DFT results

Q: What does PBEsol on r²SCAN geometries give for an extra Be atom in hydrogenated amorphous silicon carbonitride (SiCN:H) with 39% H (charge 0, mean over cells) (remark: not checked against measurements; the glass is a bond-switching model; a lower path may be missing)?
A: The ΔE‡ for 10 Å migration from the lowest-energy site is 3.28 eV.

Q: What does transition-state theory with Eckart tunneling on ωB97M-V//ωB97X-D3(BJ) give for gas-phase abstraction from WCl6 by CH3 to form WCl5 and CH3Cl (remark: not checked against measurements; overstated, as the saddle lies below the reactants; strong spin-orbit coupling is left out)?
A: The log10 rate constant (cm3 molecule-1 s-1, 100 °C, high-P limit) is -11.8, the log10 rate constant (cm3 molecule-1 s-1, 200 °C, high-P limit) is -11.6, the log10 rate constant (cm3 molecule-1 s-1, 300 °C, high-P limit) is -11.5 and the log10 rate constant (cm3 molecule-1 s-1, 400 °C, high-P limit) is -11.4.

Q: What does ωB97M-V//r²SCAN+rVV10 give for the reaction Mg* + SiCl4(g) → [1 Si in Mg's place, with 2 Cl adsorbed]* + MgCl2(g) at a top Mg atom (originally bonded to 5 O) on clean (100) surface of MgO (1.41 nm² cell) (remark: not checked against measurements)?
A: The reaction energy of the conversion is -0.52 eV.

Q: What does transition-state theory on rev-vdW-DF2//r²SCAN+rVV10 (no better than guessing on published processes) give for the initial uptake of GeCl4 with no inhibitor on Si(100)-(2×1), with one Cl on each dimer atom versus amorphous SiO2 with 4.1 OH per nm² (precursor at 10 Pa) (remark: this method missed its lab check on sticking probabilities; first steps on ideal surfaces, not a film's selectivity; one patch of a glass that a learned potential made; the limits are for a further step that takes 1 s or no time; the reference surface relaxed to a lower form; the slab has a lower form; this approach missed its lab check on selectivity; uptake on Cl-terminated Si may be too high; uptake on SiO2 may be too high)?
A: The log10(uptake rate on Cl-terminated Si / uptake rate on SiO2) at 400 °C (lower bound) is -18.0, the log10(uptake rate on Cl-terminated Si / uptake rate on SiO2) at 500 °C (lower bound) is -17.3, the log10(uptake rate on Cl-terminated Si / uptake rate on SiO2) at 600 °C (lower bound) is -16.7, the upper bound on log10 of the ratio of the uptake rate on Cl-terminated Si to that on SiO2 at 400 °C is -8.6, the upper bound on log10 of the ratio of the uptake rate on Cl-terminated Si to that on SiO2 at 500 °C is -7.4 and the upper bound on log10 of the ratio of the uptake rate on Cl-terminated Si to that on SiO2 at 600 °C is -6.5.

Task: estimate the DFT (r2SCAN) result for an O atom (neighbours Ga at 1.90 Å (which has 5 O), In at 2.16 Å (5 O), In at 2.17 Å (6 O); 3.92 Å from the defect) at an O vacancy (charge 0; the missing O was bonded to 1 In and 2 Ga; nearest metals Ga at 1.4 Å, Ga at 1.7 Å, In at 2.3 Å, Ga at 3.5 Å and Zn at 3.6 Å) in amorphous indium gallium zinc oxide with an atomic ratio of In:Ga:Zn = 2:3:1 (remark: such values missed their lab check; a learned potential made the glass; the sign means little, as η is near 1).
Answer: nuclear quadrupole coupling constant C_Q of ¹⁷O -2.99 MHz and EFG asymmetry parameter η 0.99

Task: estimate the LAK on r²SCAN geometries result for a Zn atom (bonded to 4 O at 1.89 to 2.10 Å) in a-InGaZnO4 (cooling rate 3 K/ps) (defect-free, quenched sample 3) (remark: such values missed their lab check; a learned potential made the glass).
Answer: ⁶⁷Zn NMR quadrupolar coupling parameter C_Q 25.6 MHz

Task: estimate the DFT (r2SCAN) result for a hafnium dopant on a silicon site neighboring silicon on the nitrogen site (Hf_Si–Si_N) in β-Si3N4 (charge +3, Cs symmetry, local vibrational mode: the 3rd highest of 3 found about its light atoms, mostly of atoms other than the defect's Si, in a phonon gap) (remark: its lab check passed, but had no case like this; further local modes may be missing; may lie within the host's longitudinal optical band).
Answer: ²⁸Si→³⁰Si isotope shift of the harmonic frequency for the defect's Si atom -0.5 cm^-1

Task: estimate the ωB97M-V/SMD//B3LYP-D4 result for OH⁻ attack on cluster-modeled low-k organosilicate (SiF3-CH3) in water with Si-C bond rupture (4 further explicit waters, etchant at 1 mol/L, associative path) (remark: this method missed its lab check).
Answer: electronic energy ΔE of the product complex referenced to the free reactants -211.5 kJ mol⁻¹

Q: What does DD-PBE0 + transition-state theory with r²SCAN prefactors give for oxygen vacancy in 2:1:1 amorphous In-Ga-Zn oxide (In:Ga:Zn cation ratio) (171-atom sample no. 7) (remark: a learned potential made the glass; not checked against measurements; corrected for the glass's own relaxation)?
A: The activation energy of the defect diffusion coefficient, charge +2, 100–400 °C is 1.28 eV and the log10 of the frequency factor D_0 for diffusion in cm²/s, charge +2, 100–400 °C is -1.4.

Task: estimate the rev-vdW-DF2 result for benzotriazole adsorbed on bare Ir(111) (coverage 0.98 per nm², intact).
Answer: shortest C-Ir bond length between adsorbate and surface 2.15 Å

Task: estimate the LAK on r²SCAN geometries result for an O atom (bonded to 2 In and 1 Zn; to 3 In and 1 Zn without the defect; 2.82 Å from the defect) at interstitial H (charge -1; as H on metal; nearest metals Zn at 1.6 Å, In at 1.9 Å, In at 2.9 Å, Zn at 3.1 Å and In at 3.5 Å) in non-crystalline In-Zn oxide of metal composition In:Zn = 5:1 (remark: such values missed their lab check; a learned potential made the glass; usually not the lowest form at this charge).
Answer: nuclear quadrupole coupling constant C_Q of ¹⁷O 3.49 MHz

Task: estimate the r²SCAN+rVV10 result for a single Cu atom on unsupported monolayer hexagonal BN with one B vacancy at 6% equibiaxial tensile strain (where it lands) (remark: this method missed its lab check).
Answer: d_⊥ from the sheet mid-plane 0.47 Å

Q: What does ωB97X-D3(BJ) give for gaseous TaCl4(StBu)⁺ (doublet, cation of: (tert-butanethiolato)tetrachlorotantalum)?
A: The zero-point energy is 3.530 eV.

Q: What does scalar-relativistic MP2 give for a pair of neutral Fe and Pd atoms in vacuum (lowest electronic state found, classical scattering by the repulsive part of the potential, by centre-of-mass energy) (remark: not checked against measurements; less sure, as one determinant describes the pair poorly; far from CCSD(T), as second order isn't enough)?
A: The diffusion cross section at 100 eV is 3.80 Å², the diffusion cross section at 300 eV is 2.43 Å², the diffusion cross section at 1000 eV is 1.38 Å² and the diffusion cross section at 3000 eV is 0.747 Å².

Task: estimate the r²SCAN + Boltzmann transport with a constant mean free path result for Rh3La4 (I-43d) (r2SCAN structure) (remark: this method missed its lab check; the bands' parts of the mean Hall coefficient nearly cancel, so unequal scattering could change even its sign).
Answer: ordinary R_H at 295 K (low-field limit, negative if electron-like) -1.55 ×10⁻¹⁰ m³/C

Q: What does HSE06-D3(BJ)//r²SCAN+rVV10 with a CCSD(T) cluster correction give for the etch step (*NH)(*O)2SiF + CH3F(g) → (*NH)(*O)SiF2 + *OCH3 (CH3F breaking the Si-O back bond; NH in place of one of the site's O neighbours) on low-cristobalite SiO2(101) carrying 4.9 single silanol (≡Si–OH) sites per nm² (1.63 nm² cell) (remark: r2SCAN+rVV10 missed its lab check on barriers)?
A: The activation barrier relative to the adsorbed reactants is 3.62 eV, the ΔE_TS vs. isolated reactants is 3.21 eV and the reverse barrier is 2.15 eV.

Q: What does r²SCAN ΔSCF on r²SCAN+rVV10 geometries give for an F atom (bonded to Al; one of 3 alike) of intact adsorbed AlF3 on α-Al2O3 (0001) (hydroxylated, bridging OH: 15.3 nm⁻²) (coverage 0.73 per nm²) (remark: not checked against measurements)?
A: The E_B(F 1s) − E_B(F 1s, F bonded to Al in AlF3 gas) is -3.13 eV, the initial-state term of ΔE_B(F 1s) relative to F attached to Al in AlF3 gas is -1.86 eV and the electronic relaxation part of the fluorine 1s XPS shift, referenced to F attached to Al in AlF3 vapour is -1.27 eV.

Q: What does DFT (r2SCAN) give for the Σ17 (530)[001] symmetric tilt boundary of a diamond-cubic carbon bicrystal (remark: not checked against measurements)?
A: The specific grain boundary energy is 3.875 J m-2 and the excess volume normalized by grain boundary area is 0.09 Å.

Q: What does rev-vdW-DF2 give for formation of cyclo[C(CH2CH3)(O)CCCHCH]* and H* from cyclo[C(CH2CH3)(O)CCHCHCH]* on the Ru(10-15) facet (remark: this method missed its lab check)?
A: The activation energy (E_a) relative to the adsorbed reactant state is 0.47 eV.

Q: What does hybrid DFT (HSE06) give for N_O in amorphous In-Ga-Zn-O (In:Ga:Zn = 1:2:1) (at an O site originally bonded to Ga at 1.95 Å, Ga at 1.98 Å, Zn at 2.03 Å, In at 2.16 Å) (remark: a learned potential made the glass; not checked against measurements, and a related check on crystals missed; a single hole may be bound too weakly; one site in one model)?
A: The effective correlation energy U_eff is -1.03 eV.

Q: What does RPBE//rev-vdW-DF2 give for adsorbed Mo(CO)4 on Si-terminated Mo3Si(110) (remark: the same calculation in rev-vdW-DF2 missed its lab check; some starts fell apart, so it may be short-lived)?
A: The formation energy relative to Mo(s), CH4(g), H2O(g) and H2(g) is 6.94 eV.

Task: estimate the HSE06 on r²SCAN+rVV10 geometries result for wurtzite AlN containing 8.33 at.% gadolinium relative to total cations (stress-free, one quasi-random Al44Gd4N48 cell, lowest unconstrained path found for polarization reversal in 48 formula units) (remark: 4f levels left out).
Answer: calculated electronic band gap (at the transition state) 4.50 eV

Task: estimate the r²SCAN+rVV10 with HSE06 band edges result for interstitial molybdenum (Mo_i) in CdI2-type HfS2 (remark: a lower state may be missing; such peaks were too low in GaN).
Answer: emission peak energy for radiative electron capture in charge state +3 0.72 eV

Task: estimate the LAK on r²SCAN geometries result for an O atom (neighbours Zn at 1.88 Å (which has 3 O), Zn at 1.97 Å (4 O), Zn at 1.99 Å (4 O), In at 2.25 Å (6 O); 3.62 Å from the defect) at an O vacancy holding one H (charge -1; as H on metal; the missing O was bonded to 1 In and 2 Zn; nearest metals Zn at 1.8 Å, In at 2.1 Å, Zn at 2.8 Å, Zn at 2.8 Å and Zn at 3.0 Å) in amorphous indium gallium zinc oxide with an atomic ratio of In:Ga:Zn = 1:3:6 (remark: such values missed their lab check; a learned potential made the glass; it may ionize in a larger cell; metals trap two of the electrons, and in HSE06 such forms are almost never as stable as charge +1).
Answer: nuclear quadrupole coupling constant C_Q of ¹⁷O -1.51 MHz and EFG asymmetry parameter η 0.86

Task: estimate the B2GP-PLYP-D3(BJ)//ωB97X-D3(BJ) result for the gas-phase electron-impact dissociative ionization SrF2 + e⁻ → F⁺ + SrF + 2e⁻ (remark: not checked against measurements).
Answer: E_th (thermochemical, 0 K) 23.20 eV

Q: What does PBEsol (partly with r²SCAN force constants) + T-matrix and Boltzmann transport give for Te on As's site in zinc-blende InAs (F-43m) (charge +1, no free-carrier scattering, 1e20 defects/cm³) (remark: the same calculation in r2SCAN missed its lab check on dopants that give free carriers; the host's gap nearly or wholly closes in this functional)?
A: The mean phonon-defect scattering rate at 0.5 THz (mass perturbation only) is 0.017 ns⁻¹, the mean phonon-defect scattering rate at 1 THz (mass perturbation only) is 0.68 ns⁻¹, the mean phonon-defect scattering rate at 1.5 THz (mass perturbation only) is 5.8 ns⁻¹ and the mean phonon-defect scattering rate at 2 THz (mass perturbation only) is 2.9 ns⁻¹.

Task: estimate the rev-vdW-DF2 result for the reaction Cu(dmap)2* + H* → Cu(dmap)* + Hdmap* on Cu(111) (Hdmap: 1-dimethylamino-2-propanol, dmap: 1-dimethylamino-2-propoxide) (remark: this method puts whole depositions too far uphill).
Answer: energy of reaction with all species adsorbed separately -0.18 eV

Task: estimate the B2GP-PLYP-D3(BJ)//ωB97X-D3(BJ) result for the OsF⁻ + F dissociation channel of electron attachment to an isolated OsF2 molecule (remark: not checked against measurements).
Answer: E_th (thermochemical, 0 K) 3.52 eV

Task: estimate the HSE06 on r²SCAN+rVV10 geometries result for a 4-layer WSe2 vdW stack with AbA/BcB/CaC/AcA interlayer registry (sites lettered from the bottom, anions in capitals) (remark: not checked against measurements).
Answer: VBM at Γ relative to the vacuum level above -5.283 eV, layer-projected weight of the valence band maximum (VBM) on layer 1 from the bottom 6 %, layer-projected weight of the valence band maximum (VBM) on layer 2 from the bottom 32 %, layer-projected weight of the valence band maximum (VBM) on layer 3 from the bottom 48 %, layer-projected weight of the valence band maximum (VBM) on layer 4 from the bottom 14 % and conduction band minimum at 0.53 of the way along Γ–K relative to the top vacuum level -3.610 eV

Task: estimate the DFT (r2SCAN) result for an O atom (bonded to 2 In and 2 Zn; 3.37 Å from the defect) at interstitial H (charge -1; as H on metal; nearest metals In at 2.0 Å, In at 2.0 Å, Zn at 2.8 Å, In at 2.9 Å and In at 3.8 Å) in non-crystalline In-Zn oxide of metal composition In:Zn = 1:1 (remark: not checked against measurements; a learned potential made the glass; usually not the lowest form at this charge; without the cell's charged background, about 0.2 eV higher per unit of positive charge; with the core hole its sign may differ).
Answer: O 1s binding energy shift without final-state effects, relative to the O average in the defect-free film 0.34 eV and initial-state contribution to the O 1s binding energy shift, referenced to the same atom with no defect present 0.01 eV

Q: What does r²SCAN-D4//ωB97X-D3(BJ) give for the gas-phase dissociative electron attachment e⁻ + Ta(OEt)5 → Ta(OEt)4 + OEt⁻ (remark: not checked against measurements)?
A: The E_th (thermochemical, 0 K) is 2.82 eV.

Q: What does transition-state theory on r²SCAN-D4//PBE0-D3(BJ) give for the gas-phase reaction Ca(dmap)2 + H2O → Ca(OH)(dmap) + Hdmap (dmap: 1-dimethylamino-2-propoxo) (remark: not checked against measurements; the saddle lies below the separated products; the reactants first form a complex; the barrier from the reactants' complex may be much higher)?
A: The log10 of the pseudo-first-order rate constant in s⁻¹ at 100 Pa of co-reactant and 200 °C is 3.9, the log10 of the pseudo-first-order rate constant in s⁻¹ at 100 Pa of co-reactant and 300 °C is 4.8 and the log10 of the pseudo-first-order rate constant in s⁻¹ at 100 Pa of co-reactant and 400 °C is 5.4.